Computed values

With r²SCAN+rVV10, we obtain for F-43m GaN(111)A on R-3m YOF(0001) a W_sep of 1.16 J/m2, a shortest nearest-neighbor distance across the interface of 1.91 Å and an interfacial dipole of 1.51 eV.